| formula | system | theory | net atomic charge of the germanium centre from intrinsic atomic orbitals [e] | IAO charge q(Ge) of the leaving atom [e] |
|---|---|---|---|---|
| second transition state in the aqueous cleavage of the Ge-Ge bond of Ge(OH)-Ge at a corner of a ten-atom cage cut from germanium and capped with H, as on a (111) face (a cluster model of germanium) by OH⁻ | 3 further explicit waters, etchant at 1 mol/L, direct path with no adduct; at this point: H transfer | ωB97M-V/SMD//B3LYP-D4 | 0.91 | -0.07 |
| the second intermediate in the aqueous cleavage of the Ge-Ge bond of GeH2(OH)-GeH3 (a cluster model of germanium) by OH⁻ with N(CH3)4⁺ | 3 further explicit waters, etchant at 1 mol/L, its parts already together, associative path; at this point: with the bond broken and a new group on the center | ωB97M-V/SMD//B3LYP-D4 | 1.16 | -0.41 |